1. clean W(110) + 21.2 H/nm², recoil ejection of W from the surface, kick along the outward normal to the W atom, which has 10 W-W and 4 W-H bonds to the surface and lies 1.21 Å below the highest atom, 0.85 nm² cell at 0 K, one trajectory after a recoil of 10.82 eV, the departing fragment being the kicked atoms with any ligands that hung on them, less any that have broken away: r2SCAN molecular dynamics restoring (binding) force on the ejecting fragment at 16.19 fs 3.34 eV/Å, restoring (binding) force on the ejecting fragment at 33.79 fs 3.72 eV/Å, restoring (binding) force on the ejecting fragment at 51.39 fs 3.17 eV/Å, restoring (binding) force on the ejecting fragment at 73.39 fs 3.35 eV/Å, restoring (binding) force on the ejecting fragment at 99.79 fs 3.38 eV/Å, restoring (binding) force on the ejecting fragment at 137.19 fs 3.61 eV/Å
2. hydroxylated monoclinic HfO2(001), with 7.6 bridging OH per nm², then modified (added HF: 0.9 per nm²), recoil ejection of HfF from the surface, outward normal recoil of the entire HfF group, E = 18.02 eV (6 Hf-O bonds to the substrate, Hf depth 1.90 Å from the topmost atom), 1.06 nm² lateral cell, 0 K, 1 trajectory, ejected fragment = kicked atoms + ligands carried along − any that split off: r2SCAN molecular dynamics (remark: may be off, as the trajectory didn't conserve energy well) restoring (binding) force on the ejecting fragment at 13.3 fs 4.87 eV/Å, restoring (binding) force on the ejecting fragment at 25.3 fs 4.85 eV/Å, restoring (binding) force on the ejecting fragment at 40.3 fs 5.19 eV/Å, restoring (binding) force on the ejecting fragment at 55.3 fs 4.28 eV/Å, restoring (binding) force on the ejecting fragment at 73.3 fs 3.49 eV/Å, restoring (binding) force on the ejecting fragment at 93.53 fs 2.72 eV/Å
3. initially bare Al(111), then modified (added Cl: 4.8 per nm²), recoil ejection of AlCl from the surface, kick along the outward normal to the group fragment of 1 Al and 1 Cl as a whole, which has 3 Al-Cl bonds to the surface and whose Al lies 2.08 Å below the highest atom, 0.83 nm² cell at 0 K, one trajectory after a recoil of 6.75 eV, the departing fragment being the kicked atoms with any ligands that hung on them, less any that have broken away: r2SCAN molecular dynamics restoring (binding) force on the ejecting fragment at 12.98 fs 4.07 eV/Å, restoring (binding) force on the ejecting fragment at 25.93 fs 4.77 eV/Å, restoring (binding) force on the ejecting fragment at 45.68 fs 4.91 eV/Å, restoring (binding) force on the ejecting fragment at 207.19 fs 0.38 eV/Å, restoring (binding) force on the ejecting fragment at 225.35 fs 3.63 eV/Å, restoring (binding) force on the ejecting fragment at 275.06 fs -0.69 eV/Å
4. initially bare Ge(100), with buckled dimers (p(2×2)), then modified (added O: 3.1 per nm²), recoil ejection of Ge from the surface, kick along the outward normal to the Ge atom, which has 1 Ge-Ge and 3 Ge-O bonds to the surface and is outermost, 1.28 nm² cell at 0 K, one trajectory after a recoil of 4.322 eV, the departing fragment being the kicked atoms with any ligands that hung on them, less any that have broken away: r2SCAN molecular dynamics (remark: may be off, as the trajectory didn't conserve energy well) restoring (binding) force on the ejecting fragment at 235.39 fs 1.10 eV/Å
5. non-crystalline SiO$_2$ with OH, in reconstructed form, recoil ejection of Si from the surface, kick along the outward normal to the Si atom and not to its ligands, which has 4 Si-O bonds to the surface or its ligands and lies 2.57 Å below the highest atom, 1.45 nm² cell at 0 K, one trajectory after a recoil of 29.8 eV, the departing fragment being the kicked atoms with any ligands that hung on them, less any that have broken away: r2SCAN molecular dynamics (remark: a learned potential made the glass) restoring (binding) force on the ejecting fragment at 5.92 fs 6.32 eV/Å, restoring (binding) force on the ejecting fragment at 12.6 fs 5.90 eV/Å, restoring (binding) force on the ejecting fragment at 19.4 fs 4.26 eV/Å, restoring (binding) force on the ejecting fragment at 27.54 fs 3.83 eV/Å, restoring (binding) force on the ejecting fragment at 35.98 fs 2.63 eV/Å, restoring (binding) force on the ejecting fragment at 45.77 fs 1.93 eV/Å
6. Si(111):H (1 H per top Si) + 5.2 HCl/nm², recoil ejection of SiCl3 from the surface, kick along the outward normal to the group SiCl3 as a whole, which has 1 Si-Si bond to the surface and whose Si lies 1.72 Å below the highest atom, 1.15 nm² cell at 0 K, one trajectory after a recoil of 6.102 eV, the departing fragment being the kicked atoms with any ligands that hung on them, less any that have broken away: r2SCAN molecular dynamics restoring (binding) force on the ejecting fragment at 185.59 fs -0.03 eV/Å
7. β-Si3N4(0001) with 6.0 NH2 and 6.0 NH per nm², then modified (added HCl: 0.7 per nm²), recoil ejection of Si(NH3) from the surface, kick along the outward normal to the group Si(NH3) as a whole, which has 3 Si-N bonds to the surface and whose Si lies 2.70 Å below the highest atom, 1.50 nm² cell at 0 K, one trajectory after a recoil of 33.18 eV, the departing fragment being the kicked atoms with any ligands that hung on them, less any that have broken away: r2SCAN molecular dynamics restoring (binding) force on the ejecting fragment at 4.5 fs 7.99 eV/Å, restoring (binding) force on the ejecting fragment at 9 fs 9.97 eV/Å, restoring (binding) force on the ejecting fragment at 14.26 fs 7.17 eV/Å, restoring (binding) force on the ejecting fragment at 19.35 fs 4.59 eV/Å, restoring (binding) force on the ejecting fragment at 25.39 fs 3.78 eV/Å, restoring (binding) force on the ejecting fragment at 31.32 fs 3.84 eV/Å